Computed values

self-trapped hole center in the peroxide configuration (q = +2) in a-InGaZnO4 (quench rate 3 K ps⁻¹), on atoms within a few Å of an O site at the top of the valence band, originally bonded to Ga at 1.86 Å, Zn at 1.88 Å, In at 2.10 Å, Zn at 2.15 Å
functional: DFT (r2SCAN)
remark: a learned potential made the glass; not checked against measurements, and a related check on crystals missed; one site in one model
transition level below conduction band (+2/0): 1.30 eV
transition level above valence band (+2/0): 0.17 eV

Al-doped Rh(100) (one substitutional Al in the topmost layer)
functional: r2SCAN+rVV10 on rescaled rev-vdW-DF2 geometries
remark: the same calculation in rev-vdW-DF2 missed its lab check on pure metals
substitution energy (Al taken from solid Al, Rh returned to solid Rh): -2.08 eV
segregation energy (from the like site 3.7 Å deep, negative if this site is favored): -0.34 eV

a 5-atom Al cluster on bare monoclinic HfO2(-111), lowest form found, unreacted with the surface
functional: r2SCAN+rVV10
remark: this method missed its lab check; rests on an intact structure that is metastable against reacting with the surface
binding energy per atom against isolated adatoms (positive if bound): 0.54 eV
energy to detach one atom as an isolated adatom: 0.92 eV

gas-phase reaction MoF6 + H2O → MoF5(OH) + HF
functional: PBE0-D3(BJ)
remark: not checked against measurements
reaction enthalpy at 298 K: 10.8 kJ/mol
reaction entropy at 298 K and 1 bar: 19 J/(mol K)

Si(nPr)(OMe)3 adsorbed on Mo(110), with half a layer of O in threefold hollows (2×1), adsorbed as the whole molecule, 0.55 per square nanometre
functional: vdW-DF2
shortest bond from adsorbate O to surface Mo: 2.58 Å

bare Ru(0001) slab, reaction HfCp2Cl2 → C10H9Cl2Hf* + H* (by C-H scission; HfCp2Cl2 = dichlorobis(cyclopentadienyl)hafnium), 1.01 nm² supercell
functional: r2SCAN+rVV10
remark: this method missed its lab check on barriers; a higher saddle may lie on the way; a lower path may exist; other bonds change too
activation barrier (from the adsorbed state): 0.02 eV
transition-state energy (relative to the separated reactants): -2.10 eV
largest barrier from a minimum on the path itself: 0.18 eV

gaseous NbO(NH2), name: amidooxoniobium
functional: ωB97M-V without VV10//ωB97X-D3(BJ)
dipole moment: 3.58 D

free-standing InSe monolayer with an Pd adatom
functional: dielectric-dependent range-separated hybrid r2SCAN
remark: a charge is only barely stable
most stable charge with Fermi level in mid gap: 0.00 e
highest stable charge: 1 e
lowest stable charge: -1 e

(111) surface of copper with one adatom, reaction Cu* + HCl(g) + CNCH3(g) → CuCl(CNCH3)(g) + 0.5 H2(g) at the added Cu atom (originally bonded to 3 Cu), 1.37 nm² surface cell
functional: r2SCAN+rVV10
remark: not checked against measurements
overall reaction energy per atom removed: -1.25 eV

reaction cyclo[CH(SiI3)CHCHCHCH]* → (Cp)* + SiI3* on Ni/Si-terminated NiSi(111)
functional: harmonic transition-state theory on optB88-vdW//rev-vdW-DF2
remark: the same calculation in rev-vdW-DF2 missed its lab check on barriers
log10 of the forward rate constant in s⁻¹ (200 °C): 6.8
log10 of the forward rate constant in s⁻¹ (300 °C): 7.9
log10 of the forward rate constant in s⁻¹ (400 °C): 8.7
log10 of the backward rate constant in s⁻¹ (300 °C, per site at unit coverages): -2.0
log10 of the reaction probability per collision from the gas (300 °C): 0.0

amorphous In-Ga-Zn oxide (In:Ga:Zn = 10:1:1), O atom (bonded to 3 In and 1 Zn; 3.54 Å from the defect) at interstitial H (charge -1; as a hydroxyl; nearest metals In at 2.4 Å, In at 2.5 Å, In at 2.6 Å, In at 2.7 Å and In at 2.9 Å)
functional: LAK on r2SCAN geometries
remark: such values missed their lab check; a learned potential made the glass; the structure isn't a minimum in HSE06; it may ionize in a larger cell; metals trap two of the electrons, and in HSE06 such forms are almost never as stable as charge +1; includes a lasting rearrangement of the glass
quadrupole coupling C_Q of ¹⁷O: -2.48 MHz

AlH2(acac) adsorbed on Al-terminated RuAl(100), acac: acetylacetonate
functional: detailed balance with unit sticking on optB88-vdW//rev-vdW-DF2
remark: the same calculation in rev-vdW-DF2 missed its lab check on binding energies
log10 of the desorption rate constant in s⁻¹ (200 °C): -11.2
log10 of the desorption rate constant in s⁻¹ (300 °C): -5.6
log10 of the desorption rate constant in s⁻¹ (400 °C): -1.7